{"compound": "Al3 Ga1 In1 Pt1", "space_group": "I2₁2₁2₁", "method": "r2SCAN", "mean bond length at the In site for 10-fold coordination [angstrom]": 2.918}
{"compound": "Cd1 Ge1 In1 Se4 Tl1", "space_group": "I222", "method": "HSE06", "mean bond length at the In site for 10-fold coordination [angstrom]": 3.464}